{"compound": "tetragonal O2 Sc2 Se1", "space_group": "I4/mmm, tetragonal", "system": "temperature: 600, bands: hse06, doping: 21", "method": "r2SCAN's bands fitted to HSE06's (with spin-orbit coupling)", "band gap of the bands used, in HSE06 with spin-orbit coupling, negative for an overlap [eV]": 1.91}